Calculations on Y4Co3Ge8 in Pmm2 with r2SCAN yield a reflectance (450 nm) of 46 %, a reflectance (550 nm) of 45 %, a reflectance (633 nm) of 44 % and a reflectance (650 nm) of 44 %.
Calculations on Zr4TcZn3 in P4/mmm, tetragonal with r2SCAN yield a reflectance (450 nm) of 52 %, a reflectance (550 nm) of 55 %, a reflectance (633 nm) of 54 % and a reflectance (650 nm) of 53 %.